Computed values

When the titanium tantalum niobium carbide Ti2TaNbC4 (space group Pmmm) is calculated with r²SCAN, the density of states within about 0.2 eV of the Fermi energy is 0.290 states/eV per atom.
When hcp Au is calculated with HSE06, the density of states within about 0.2 eV of the Fermi energy is 0.262 states/eV per atom.
When ScAu4Sn intermetallic (space group P6/mmm) is calculated with LDA, the density of states within about 0.2 eV of the Fermi energy is 0.422 states/eV per atom.
When Sc2Cu2Zn intermetallic (space group Immm) is calculated with r²SCAN, the density of states within about 0.2 eV of the Fermi energy is 0.756 states/eV per atom, the ħω_p (directional average) is 4.188 eV and the direction-averaged resistivity scaling figure of merit (ρ0λ) is 11.44 10⁻¹⁶ Ω m².
When NbVMo2 intermetallic (space group F-43m) is calculated with PBEsol, the density of states within about 0.2 eV of the Fermi energy is 0.715 states/eV per atom, the mean magnitude of the group velocity on the Fermi surface is 6.416 10⁵ m/s, the shear modulus (VRH average) is 82.92 GPa, the Hill-averaged Young's modulus is 222.7 GPa, the C11 is 406.1 GPa and the C12 is 151.8 GPa.
When Ga2NSb (space group Pmc21) (at 4 GPa) is calculated with LDA, the density of states within about 0.2 eV of the Fermi energy is 0.207 states/eV per atom.
When Si2CGe (space group Fmm2) (-2.4% strain along [001], no Poisson relaxation) is calculated with GFN1-xTB (tight binding), the density of states within about 0.2 eV of the Fermi energy is 0.080 states/eV per atom, the E_strained − E_unstrained is 5.331 meV atom⁻¹ and the uniaxial stress (tension positive) is -4.042 GPa.
We ran optB88-vdW on In5NAs3Sb (space group R3m) (under an applied pressure of 2 GPa) and found that its density of states within about 0.2 eV of the Fermi energy is 0.098 states/eV per atom.